First-principles data

According to optB88-vdW//r2SCAN+rVV10, the reaction MoO2Cl2 → MoO2Cl* + Cl* on clean ruthenium (10-10) surface (0.92 nm² cell) (remark: not checked against measurements; its electronic state is in doubt; r2SCAN+rVV10's magnetism here may be an artefact; the path is probably at a poor site) has an energy of the adsorbed products relative to the separated reactants of -3.96 eV.

According to transition-state theory on r2SCAN+rVV10, the reaction O-H* + Hf(NO3)4 → O-Hf(NO3)3* + HNO3 at a full inhibitor layer of acetic acid (bound by AcOH + OH* → C2H3O2* + H2O; 3.4 per nm²), less one molecule per cell, on amorphous SiO₂ surface with an OH density of 4.1 nm⁻² (1.45 nm² cell, gas at 10 Pa) (remark: not checked against measurements; one patch of a glass that a learned potential made; the slab has a lower form; with estimated vibrations) has an Arrhenius parameter Ea for the rate constant from the adsorbed state at 250 °C of 0.85 eV, a log10 of the prefactor of the reaction from the adsorbed state in s⁻¹ at 250 °C of 13.1, a log10(k/s⁻¹) from the adsorbed state at 250 °C of 4.9, a log10(k_−1/s⁻¹) for the reverse step at 250 °C of 12.8, a kB T² d ln k_des/dT for the gaseous product at 250 °C of 0.57 eV and a lg(A/s⁻¹), desorption of the gaseous product, T = 250 °C of 18.0.

According to r²SCAN, the Σ5 (11 7 0)/(13 1 0)[001] asymmetric tilt grain boundary in bcc Mo has a shortest Mo–Mo interatomic distance of 2.46 angstrom.

At the HSE level, O on C's site next to O on C's site in 4H-SiC in P63mc (4H polytype, charge -1, spin 1/2, on the hexagonal site of C and the hexagonal site of C, about C1 symmetry, nucleus: O with 3 Si at 1.67 to 1.92 Å, part of the defect, 1.86 Å from the atom with the most spin) shows a ¹⁷O principal hyperfine coupling constant (smallest in magnitude) of -4.36 MHz, a ¹⁷O principal hyperfine coupling constant (middle by magnitude) of -4.93 MHz, a ¹⁷O principal hyperfine coupling constant (largest in magnitude) of -17.1 MHz and a core-polarization contribution to the ¹⁷O isotropic hyperfine coupling constant of 3.09 MHz.

According to GGA-PBEsol, F-doped Σ3 (111)[1-10] symmetric tilt grain boundary of fcc Rh (one solute atom per 0.75 nm²) (remark: only its sign in r2SCAN was checked against measurements) has a Rice-Wang change in work of separation per solute atom, solute left in its as-cleaved position (negative if embrittling) of -2.68 eV.

According to ωB97M-V//ωB97X-D3(BJ), the gas-phase reaction MgHCl⁻ → MgH + Cl⁻ (remark: not checked against measurements) has a reaction energy for dissociation at 0 K of 1.77 eV.

At the HSE06 (partly with r2SCAN force constants) + T-matrix and Boltzmann transport level, F on P's site in zinc-blende GaP in F-43m (neutral, F relaxed off the site, like an interstitial beside a vacancy, 1e20 defects/cm³) (remark: the same calculation in r2SCAN missed its lab check) shows an average phonon-defect scattering rate at 0.5 THz due to force-constant changes only of 0.038 ns⁻¹, an average phonon-defect scattering rate at 1 THz due to force-constant changes only of 0.77 ns⁻¹, an average phonon-defect scattering rate at 1.5 THz due to force-constant changes only of 6.5 ns⁻¹, an average phonon-defect scattering rate at 2 THz due to force-constant changes only of 71 ns⁻¹ and an average phonon-defect scattering rate at 3 THz due to force-constant changes only of 74 ns⁻¹.

At the transition-state theory on HSE06-D3(BJ)//r2SCAN+rVV10 with a ωB97M-V cluster correction level, the reaction Ge (second layer) + Si (top layer) → Ge (top layer) + Si (second layer) (direct exchange between the top two layers; the two bonded atoms swap places directly, with no adatom or vacancy to help) on hydrogen-passivated silicon (001) 2×1 surface at −3.0% strain parallel to the surface (2.22 nm² cell) (remark: not checked against measurements) shows a log10 k (k in s⁻¹) at 400 °C of -12.4, a log10 k (k in s⁻¹) at 600 °C of -6.3, a log10 k (k in s⁻¹) at 800 °C of -2.5 and a log10 k (k in s⁻¹) at 1000 °C of 0.2.

According to transition-state theory on rev-vdW-DF2//r2SCAN+rVV10, the reaction [C4H7O]* + Hf(OtBu)4 → OtBu* + [C4H7O]Hf(OtBu)3* (Hf(OtBu)4 = tetrakis(tert-butoxo)hafnium) at a full inhibitor layer of butanal (bound by butanal → C4H7O* + ½ H2; 4.0 per nm²) on clean tungsten (110) surface (1.48 nm² cell, gas at 10 Pa) (remark: not checked against measurements; from a constrained structure, not a true saddle; the final products' energy is unknown; with estimated vibrations) has a log10 of the site-normalized net reaction rate in s⁻¹ at 150 °C, with competing channels neglected of -58.3, a log10 of the site-normalized net reaction rate in s⁻¹ at 250 °C, with competing channels neglected of -48.6 and a log10 of the site-normalized net reaction rate in s⁻¹ at 350 °C, with competing channels neglected of -41.9.

According to r²SCAN, the Si2N• dangling-bond center near the nitrided SiO₂/Si(001) interface (1.9 Å into the amorphous SiO2 from interface 2, total charge -1, reaction: N-H → bare N + H in a nearby bond) (remark: one path at one site in one model; the products have a lower arrangement; only H's modes are counted; not checked against measurements) has a ZPE correction to Ea,fwd with ordinary hydrogen (protium) of -0.176 eV, a ZPE correction to the forward barrier (D) of -0.125 eV, a ΔE_ZPE,rev (H) of -0.040 eV, a ZPE(transition state) − ZPE(final state) for deuterium of -0.028 eV, a ZPE(final state) − ZPE(initial state), H isotope of -0.136 eV and a ΔE_ZPE (reaction, D) of -0.096 eV.

According to r2SCAN+rVV10, a tetragonal PbTiO₃(001) film (space group P4mm) between two short-circuited SrO-terminated SrRuO₃(001) electrodes (17 cation planes thick, ending in TiO2, cubic perovskite SrRuO3 strained to fit the film, abrupt single-domain model, with Zr in place of all the outermost cations at its top interface, polarized away from the top interface, at the interface that the polarization points toward) (remark: not checked against measurements) has an areal density of contacts between titanium in the film and oxygen in the electrode of 6.6 per nm², a minimum Ti(film)–O(electrode) interatomic distance d_min of 1.80 angstrom, a mean interfacial bond length between film Ti and electrode O of 1.80 angstrom, an areal density of contacts between oxygen in the film and strontium in the electrode of 26.6 per nm², a minimum O(film)–Sr(electrode) interatomic distance d_min of 2.98 angstrom and a mean interfacial bond length between film O and electrode Sr of 2.98 angstrom.

According to r²SCAN, an O atom (of a hydroxyl; neighbours Ga at 1.87 Å (which has 4 O), Zn at 2.01 Å (5 O); H at 0.968 Å; 0.97 Å from the defect) at interstitial H (charge -1; as a hydroxyl; nearest metals Ga at 2.4 Å, Zn at 2.5 Å, Ga at 2.6 Å, Zn at 2.6 Å and Zn at 3.0 Å) in low-density a-InGaZnO₄ model with ρ = 5.24 g·cm⁻³ (remark: not checked against measurements; a learned potential made the glass; metals trap two of the electrons, and in HSE06 such forms are almost never as stable as charge +1; includes a lasting rearrangement of the glass; without the cell's charged background, about 0.2 eV higher per unit of positive charge; with the core hole its sign may differ) has an initial-state O 1s core-level binding energy shift relative to the O average in the defect-free film of 0.16 eV and an initial-state contribution to the O 1s binding energy shift, referenced to the same atom with no defect present of 0.34 eV.

At the r2SCAN+rVV10 level, a free-standing ZrO₂ slab (parent phase: monoclinic P21/c, orientation: (-111), cation layers: 6) (bare, doped with 1 Ti for Zr per 44 Å² cell, dopants in the middle layers) (remark: not checked against measurements; the k-mesh can miss a band edge) shows an ionisation energy I measured to the upper of the slab's two vacuum levels of 6.85 eV, an IE (lower-E_vac face) of 6.77 eV, an electron affinity (EA) at the higher-vacuum-level face of 3.73 eV, an EA (lower-vacuum-level face) of 3.66 eV and a calculated band-gap energy (counting any surface states) of 3.11 eV.

At the r2SCAN+rVV10 level, the reaction O-H* + Si2Cl6 → O-Si(SiCl3)Cl2* + HCl (first ligand exchange; SiCl3 = trichlorosilyl) on hydroxylated α-Al₂O₃(0001) surface (15.3 bridging OH nm⁻²) (1.37 nm² cell) (remark: not checked against measurements) shows a reaction energy ΔE, separated reactants → separated products, at the most favorable site found of -0.92 eV.

At the r2SCAN-D4/SMD//B3LYP-D4 level, H₃O⁺-mediated Si–N hydrolysis in the SiN_x cluster model Si(NHSiH₃)(NH₂)₂-NH₂ in aqueous acid (3 further explicit waters, etchant at 1 mol/L, associative path) (remark: this method missed its lab check; ωB97M-V's Si-N barriers are far below those from measured etch rates) shows an effective activation Gibbs energy at 25 °C (maximum rise above the lowest preceding minimum, reactants included) of 28.9 kJ/mol and a log10 of the reaction rate per bond in 1/s from the Eyring equation at 25 °C with 1 M etchant of 7.7.

According to r²SCAN, an O atom (bonded to 3 Ga; 3.59 Å from the defect) at an O vacancy holding two H (charge +2; as one H on metal and a hydroxyl; the missing O was bonded to 3 Ga; nearest metals Ga at 1.8 Å, Ga at 1.9 Å, Ga at 2.2 Å, Ga at 2.8 Å and Ga at 2.9 Å) in amorphous Ga2O3 (remark: such values missed their lab check; a learned potential made the glass) has a ¹⁷O QCC (C_Q) of -3.26 MHz and a quadrupole asymmetry parameter η of 0.74.

According to r2SCAN on r2SCAN+rVV10 geometries, a Si atom (in C3H9Si; bonded to 3 C, and to N of the surface) of reacted SiMe4 (split into C3H9Si (on Al and N) and CH3 (on Al)) on bare AlN(10-10) surface (coverage 1.08 per nm²) (remark: other products may be lower) has an initial-state Bader charge of Si (no core hole) of 2.83 e, a Si Bader charge (core-hole state, incl. hole charge) of 2.05 e and a change in adsorbate Bader electron population from the ground state to the core-hole state (overestimates electron transfer) of 0.38.

At the rev-vdW-DF2//r2SCAN+rVV10 level, the etch step Br2(g) → Br (on 1 Hf) + Br (on 2 Hf and 1 O) (Br2 breaking its Br-Br bond) on clean surface of amorphous HfO₂ (1.19 nm² cell) (remark: not checked against measurements; a lower path may exist; one patch of a glass that a learned potential made) shows an ETS − EIS of 0.25 eV, a ΔETS (relative to the separated reactants) of -0.69 eV, an Ea,rev of 0.14 eV and an overall barrier height, max(Ej − Ei) for state j after state i of 0.25 eV.

At the rev-vdW-DF2 level, ring fragment cyclo[CH₂CH₂CHCHCH] adsorbed on the Al-terminated Al₃Ta(110) facet shows a shortest C-Al distance (adsorbate C, surface Al) of 2.19 angstrom and a r_max(C–C), adsorbate-internal bonds of 1.56 angstrom.

At the ωB97M-V//ωB97X-D3(BJ) level, the gas-phase protolysis SiH3N(CH3)2 + CH3OH → SiH2(N(CH3)2)(OCH3) + H2 shows an enthalpy change from reactants to products at 298 K of -104.9 kJ/mol, a Gibbs free energy change for the reaction at 100 °C and 1 bar of -88.2 kJ/mol, a Gibbs free energy change for the reaction at 200 °C and 1 bar of -83.4 kJ/mol, a Gibbs free energy change for the reaction at 300 °C and 1 bar of -78.8 kJ/mol and a Gibbs free energy change for the reaction at 400 °C and 1 bar of -74.4 kJ/mol.

According to RPBE, the Σ9 (114)[1-10] symmetric tilt grain boundary in fluorite CoSi2 (remark: not checked against measurements; may include another fault beside the boundary; a lower structure may exist) has an interfacial work of separation of 2.67 J/m2.

According to ωB97X-D3(BJ), gaseous GaMe2(OSiMe3)⁻ (doublet, anion of: dimethyl(trimethylsiloxo)gallium) has a zero-point energy EZP of 5.047 eV.

At the RPBE on r2SCAN geometries level, shear displacement of 1/3[-1-123] across the (11-22) slip plane in titanium in #194 (remark: not checked against measurements) shows an unstable stacking fault energy γ_usf with in-plane relaxation also allowed of 793 mJ/m².

At the harmonic transition-state theory on RPBE//rev-vdW-DF2 level, the reaction CH3CH(C)NC(CH3)NCH(CH)CH3* → CH3CH(C)NC(CH3)N* + CH3CHCH* on Co(0001) shows a log10 of the forward rate constant in s⁻¹ at 200 °C of 1.8, a log10 of the forward rate constant in s⁻¹ at 300 °C of 3.8, a log10 of the forward rate constant in s⁻¹ at 400 °C of 5.2 and a log10 of the reverse rate coefficient in s⁻¹ per surface site at 300 °C, for unit coverages of the reacting species of -3.7.

According to DD-RSH-CAM, a vanadium-for-zirconium substitution in PZT 50/50 in #160 (remark: the carriers may be the host's own; a charge may not be stable; this method missed its lab check) has a lower end of the stable charge-state range of -3 e.

At the ωB97M-V//PBE0-D3(BJ) level, the gas-phase reaction AlCl2(NEtMe) → AlHCl2 + MeN=CHMe (remark: not checked against measurements) shows a reaction enthalpy change, ΔH_rxn (298 K) of 162.9 kJ/mol, a ΔrG (298 K, 1 bar) of 113 kJ/mol, a ΔrG (500 K, 1 bar) of 78 kJ/mol and a ΔrG (700 K, 1 bar) of 42 kJ/mol.

According to RPBE//PBE0-D3(BJ), the gas-phase reaction Al(C2H5)2I → Al(C2H5)I + C2H5 (remark: not checked against measurements) has a molar enthalpy of reaction at 298 K of 264.5 kJ/mol.

At the scalar-relativistic r2SCAN level, an isolated neutral Ar–Sb atom pair (lowest electronic state found, relative to the separate atoms) (remark: not checked against measurements) shows a V(r = 1.2 Å) of 77.36 eV, a V(r = 1.3 Å) of 53.50 eV, a V(r = 1.4 Å) of 36.86 eV, a V(r = 1.5 Å) of 25.39 eV, a V(r = 1.6 Å) of 17.57 eV and a V(r = 1.8 Å) of 8.678 eV.

At the LDA level, rutile TiO2 with 4 interstitial H and 1 Ti vacancy in 16 formula units (lowest arrangement found, stress-free, space group C2/m, the ideal rutile cell's axes a ≤ b) (remark: not checked against measurements; functionals disagree on whether it's polar; undoped rutile TiO2 comes out much too soft; includes local shifts around the defects) shows an ionic polarisation using formal charges of 0.0 μC/cm².

According to r2SCAN on HSE06 geometries, interstitial hydrogen paired with the vacancy in silicon (charge -1, spin 1, about C3v symmetry, nucleus: Si with 4 Si at 2.36 to 2.37 Å, 3.98 Å from the atom with the most spin, mean of 6 alike) (remark: the ground state is unsure; the isotropic part lacks core polarization) has a ²⁹Si isotropic hyperfine coupling constant of -13.9 MHz and an A_dip(²⁹Si) (A∥ = A_iso + 2A_dip) of -2.00 MHz.

According to LAK on r2SCAN geometries, a Zn atom (bonded to 4 O at 1.97 to 2.04 Å) in amorphous oxide with a metal composition of In:Ga:Zn = 1:1:4 (defect-free, quenched sample 3) (remark: such values missed their lab check; a learned potential made the glass; the sign means little, as η is near 1) has a C_Q (e²qQ/h) of ⁶⁷Zn of 11.8 MHz.

According to rev-vdW-DF2 with HSE06 band edges, Ge on P's site in zinc-blende AlP in F-43m (with the pure elements as reservoirs) (remark: not checked against measurements) has a formation energy with the Fermi level at midgap of 2.40 eV and a most stable charge state with the Fermi level at midgap of -1 e.